Computed values

Q: What does PBE give for SiGe in P63/mmc (remark: doubtful: it includes the strain energy of another functional's geometry)?
A: The ΔE (vs. Cc phase) is 357.9 meV per atom.

Q: What does PBE give for Al2PAs in R3m (remark: doubtful: it includes the strain energy of another functional's geometry)?
A: The ΔE (vs. Cc phase) is 3.90 meV per atom.